Calculations on I migration by the interstitial mechanism in W (Pm-3n) (under 1 bar of I2, as if the solution stayed dilute and no compound formed) with r2SCAN + harmonic transition-state theory (remark: not checked against measurements; the small cell strains the interstitial, raising its energy; the small cell strains the saddle, raising its energy) yield a log₁₀[Φ/(atoms m⁻¹ s⁻¹)] at 100 °C of -157.2, a log₁₀[Φ/(atoms m⁻¹ s⁻¹)] at 400 °C of -79.6 and a log₁₀[Φ/(atoms m⁻¹ s⁻¹)] at 800 °C of -43.6.